1. Sn5Si3Ge2 (R3m): GGA-PBEsol density of electronic states g(E) within roughly 0.4 eV on either side of the Fermi level 0.175 states/eV per atom, E_mix (ref. SnGe and SnSi, both R3m) 7.776 meV per atom
2. Ti3Co2PtGeSi2 (Amm2): GGA-PBEsol density of electronic states g(E) within roughly 0.4 eV on either side of the Fermi level 0.758 states/eV per atom, E_mix (ref. Ti3Co3GeSi2 and Ti3Pt3GeSi2, both P31m) -1.712 meV per atom
3. NbWHfTiO8 (Pm): GGA-PBE density of electronic states g(E) within roughly 0.4 eV on either side of the Fermi level 0.421 states/eV per atom
4. HfAgGe (I4/mmm), neutral Hf_i, 30-atom simulation cell: PBE+rVV10L density of electronic states g(E) within roughly 0.4 eV on either side of the Fermi level 0.358 states/eV per atom